First-principles data

Task: estimate the r2SCAN result for a (10-12)-oriented surface of Os2Zr [P63/mmc].
Answer: work function 4.09 eV

Q: What does r2SCAN+rVV10 give for a (123)-oriented surface of Ga9Pd2Mg3 [Immm]?
A: The work function is 4.29 eV.

Q: What does the study of a defect (r2SCAN+rVV10, against HSE06's band edges) give for interstitial Al in Zn4Te3Se [P-43m]?
A: The defect formation energy at mid-gap under the most favorable growth conditions is 2.54 eV and the ΔEf of the interstitial (EF at mid-gap, μ of the pure element) is 2.43 eV.

Q: What does HSE06 give for PbTe2 [I4/mcm]?
A: The theoretical bandgap energy is 0.00 eV.